DFT results

V4PdAu3Ni16 [P-43m] / PET-OMat-S (machine-learned potential) / G_VRH 92.79 GPa / modulus of elasticity (Hill average) 239.2 GPa / largest normal-mode wavenumber at the simulation cell's Brillouin-zone center 425.7 cm⁻¹ / ΔE_mix vs. F-43m VPdNi₄ and F-43m VAuNi₄ -2.008 meV/atom / Poisson's ratio from the Hill-averaged bulk and shear moduli 0.289 / polycrystalline longitudinal sound velocity 5.465 km s⁻¹
ordered ReO3-type FeZrF₆, neutral Fe vacancy, 32-atom supercell, referenced to the pure elements / DFT-r2SCAN (remark: doubtful: the run may have ended in a false, metastable or unconverged electronic or spin state) / defect formation enthalpy ΔHf 1.9 eV
Co3PtNi3 [P63/m], (10-10) surface, 11.5 Å film / DFT-r2SCAN / electron work function 4.5 eV
Sc₂BiSbO₈ [Cmmm, orthorhombic] / SevenNet-0 (machine-learned potential) / ΔEf -2.2 eV per atom
Hf₂NbS₃Te₃ [P3m1, trigonal], neutral Te vacancy (site 3 of 3), 36-atom supercell, referenced to the pure elements / rVV10 / defect formation enthalpy ΔHf 2.5 eV
Ta₂TiSiC₄ [P3m1, trigonal] / DFT-PBEsol / average DOS within approximately ±0.4 eV of the Fermi level 0.404 states/eV per atom
Zr3Ni2Si4 [C2/m] / SevenNet-l3i5 (machine-learned potential) / V/N 16 Å³ per atom
Mg₈Ag₆Sn, (10-11) thin film, roughly 13 angstroms thick, using the ordered phase's crystallographic axes, outermost silver atoms replaced by palladium / DFT-r2SCAN / electron work function 3.9 eV
NbOI3 [C2] / DFT-HSE06 / calculated width of the largest electronic gap close to EF 1.541 eV / calculated E_LUMO − E_HOMO 1.541 eV
Np₄SO₃ [Pm-3m, cubic] / PBEsol+U (remark: doubtful) / average DOS within approximately ±0.4 eV of the Fermi level 0.527 states/eV per atom / spin polarization near the Fermi level 30.55 %
Cu₂SiS₃, (010) thin film, approximately 11 Å thick, indexed in the unit cell of the ordered structure / DFT-HSE06 / calculated Eg (direct) 1.280 eV
Pd₃Au₂Al [Cmmm, orthorhombic] / r²SCAN+SOC (remark: doubtful: it includes the strain energy of another functional's geometry) / ΔEf -0.5 eV per atom
LaIrSbO [P4/nmm], (100) surface, 6.3 Å film / DFT-PBEsol / electron work function 3.6 eV
CaLaCo₄ [F-43m, cubic] / PBEsol+DMFT / highest long-lived on-site d-electron moment in the paramagnetic (PM) phase 0.521 Bohr magnetons / maximum equal-time d-shell moment 1.496 Bohr magnetons
In₄AlP₄Sb [Cm, monoclinic], (11-20) surface, 8.4-Å-thick slab / MACE-MPA-0 (machine-learned potential) / γ_surf 0.4 J/m^2
Cs₃AgF₄ [Immm, orthorhombic], (100) surface, 6.0-Å-thick slab / HISS (remark: doubtful: it includes the strain energy of another functional's geometry) / γ_surf 0.3 J/m^2
Nb₃Mo₃PtAl [R3, rhombohedral], Hg substitutional on Al, substituted fraction x = 1/4 / r²SCAN+SOC (remark: doubtful: it includes the strain energy of another functional's geometry) / substitution energy E_sub 1.6 eV
NaZnAsO₄ [I-4, tetragonal], (100) surface, 7.7-Å-thick slab / DFT-r2SCAN / conduction band minimum below the vacuum level 4.0 eV
Mg₂Al₂S₂Se₃, neutral Se vacancy (6-fold site) in a sheet, 36-atom supercell, referenced to the pure elements / GAM (remark: doubtful: it includes the strain energy of another functional's geometry) / defect formation enthalpy ΔHf 3.0 eV
Au₁₃In₃ [P-6m2, hexagonal], Cd substitutional on In (site 1 of 2), substituted fraction x = 1/6 / MS-PBEl / average DOS within approximately ±0.4 eV of the Fermi level 0.291 states/eV per atom
K₂Li₂SeTe [P4mm, tetragonal], Sb substitutional on Te, substituted fraction x = 1/4 / DFT-HSE06 / calculated width of the largest electronic gap close to EF 1.974 eV / calculated E_LUMO − E_HOMO 0.000 eV / M_tot per cell 1 Bohr magnetons / maximum site-projected spin moment 0.462 Bohr magnetons
Ge2Si2C [Cm], (010) surface, 5.4 Å film / DFT-r2SCAN / average DOS within approximately ±0.2 eV of the Fermi level 0.399 states/eV per atom
Cr2TaNbF12 [I4/mmm] / DFT-PBEsol (remark: doubtful: the cell and its end members may not have kept one structure) / ΔE_mix vs. P4/mmm CrTaF₆ and P4/mmm CrNbF₆ -10.11 meV/atom
TiCuAl6 [Cmmm] / DFT-r2SCAN / lattice constant a 5.553 angstrom / b-axis lattice constant 8.125 angstrom / length of lattice vector c 5.427 angstrom